Calculated properties

Crystal	Space group	System	Method	Calculated minimum direct band gap [eV]
monoclinic ZnSn2C3N6	C2/m	pressurized to 16 GPa	HISS+SOC	1.794
rhombohedral ordered Mg0.5Cd0.5Te	R3m	-	r2SCAN0	3.123
hexagonal SrLiSb	P-6m2	-	evGW0@r2SCAN	1.974
tetragonal CaMoSe4	I41/a	-	MN12-SX	0.995
triclinic C6H4ClNO2	P1	pressurized to 3 GPa	HSE06+D3(BJ)	4.308
trigonal BaSr2TiSn2O9	P3m1	-	r²SCAN	3.622
cubic Be3ZnSe4	P-43m	pressurized to 4 GPa	GLLB-SC	4.235
tetragonal AuBiOTe	P4/nmm	with the lattice vectors of AgBiOTe	HSE	0.710